Calculated properties

Crystal  Functional  Remark  Excess energy of Sb on a substitutional site over the most favorable Sb configuration there [eV]  Energy of the Sb_Ru–V_Ru pair relative to the most stable Sb state there [eV]
Sb migration along the hcp Ru (11-22)[1-100] symmetric tilt GB  DFT-r2SCAN  this method missed its lab check  0.00  1.74